Calculated properties

With PET-OMAD, Reuss's bound at 300 K, on a structure that the potential relaxed and DFT didn't, we obtain for Au1 Ca1 Tl1 (space group No. 189) a Reuss-averaged bulk modulus BR at 300 K (ML potential) of 39.5 GPa.
Calculations on ordered Hf0.5Zr0.5 (space group No. 62) with PET-MAD, Reuss's bound at 300 K (on a structure that the potential relaxed and DFT didn't) yield a Reuss-averaged bulk modulus BR at 300 K (ML potential) of 86 GPa.
With a learned potential, Reuss's bound at 300 K, on a structure that the potential relaxed and DFT didn't, we obtain for copper(II) fluoride (CuF2) (space group No. 61) a Reuss-averaged bulk modulus BR at 300 K (ML potential) of 51.2 GPa.
With PET-OMAD, Reuss's bound at 300 K (on a structure that the potential relaxed and DFT didn't), we obtain for L10 MgIn a Reuss-averaged bulk modulus BR at 300 K (ML potential) of 20 GPa.